DFT results

[LAK + Landauer transport] N at the Σ11 (113)[1-10] symmetric tilt grain boundary in bcc Mo, interstitial, 1.01 solute atoms per nm² (remark: the same calculation in r2SCAN missed its lab check on pure metals' clean boundaries; may not be converged): ΔγGB (specific resistance change from the clean GB) = -0.039 fΩ m², resistance-area product = 0.871 fΩ m², mean electron reflection probability = 50.6 %, ballistic Landauer conductance per unit area = 0.5808 ×10¹⁵ S/m²